Computed values

Calculations on Y-substituted Zn0.67Mg0.33O in the zinc blende structure, 12.5% of cation sites, charge-balanced by empty cation sites (6.25% of cation sites) (stress-free, one quasi-random Zn23Mg16Y6O48 cell) with r2SCAN+rVV10 yield an effective CN of O of 3.6 and a mean bond distance of O to its bonded neighbours of 1.985 Å.
With r2SCAN+rVV10, we obtain for (Na, Y) co-doped layered hexagonal ZnO with 4.17% Na and 4.17% Y on the cation sites, layers held flat (stress-free, one quasi-random Zn44Na2Y2O48 cell) an effective CN of O of 4.3 and a mean bond distance of O to its bonded neighbours of 2.036 Å.
With r2SCAN+rVV10, we obtain for Ba-doped antipolar orthorhombic Pbca Hf0.5Zr0.5O2 with 6.25% Ba on the cation sites and 3.12% charge-compensating O vacancies on the O sites (clamped to the polar phase's (111) plane at 0% biaxial strain, in its own lowest orientation, one quasi-random Hf15Zr15Ba2O62 cell) an effective CN of O of 3.2 and a mean bond distance of O to its bonded neighbours of 2.135 Å.
Calculations on monoclinic P21/c HfO2 co-doped with Mg (3.12%) and Ta (6.25%) on the cation sublattice (stress-free, one quasi-random Hf29Ta2MgO64 cell) with r2SCAN+rVV10 yield an effective CN of O of 3.4 and a mean bond distance of O to its bonded neighbours of 2.119 Å.
Calculations on Mg-substituted m-phase Hf0.5Zr0.5O2 (P21/c) with a Mg cation fraction of 6.25% and a compensating O-vacancy fraction of 3.12% (clamped to the polar phase's (111) plane at -2% biaxial strain, in its own lowest orientation, one quasi-random Hf15Zr15Mg2O62 cell) with r2SCAN+rVV10 (remark: the monoclinic phase is strongly distorted) yield an effective CN of O of 3.3 and a mean bond distance of O to its bonded neighbours of 2.120 Å.
Calculations on Ba-doped tetragonal (P42/nmc) Hf0.75Zr0.25O2 with Ba on 6.25% of cation sites and compensating vacancies on 3.12% of O sites (stress-free, one quasi-random Hf23Zr7Ba2O62 cell) with r2SCAN+rVV10 (remark: the tetragonal cell is distorted, and is tetragonal only on average) yield an effective CN of O of 3.3 and a mean bond distance of O to its bonded neighbours of 2.142 Å.
Calculations on Ba-doped antipolar orthorhombic Pbca Hf0.25Zr0.75O2 with 6.25% Ba on the cation sites and 3.12% charge-compensating O vacancies on the O sites (stress-free, one quasi-random Zr23Hf7Ba2O62 cell) with r2SCAN+rVV10 yield an effective CN of O of 3.2 and a mean bond distance of O to its bonded neighbours of 2.137 Å.
Calculations on (Ba,Ta)-codoped HfO2 in the non-polar Pbcn phase, with Ba on 3.12% and Ta on 6.25% of cation sites (stress-free, one quasi-random Hf29Ta2BaO64 cell) with r2SCAN+rVV10 yield an effective CN of O of 2.8 and a mean bond distance of O to its bonded neighbours of 2.077 Å.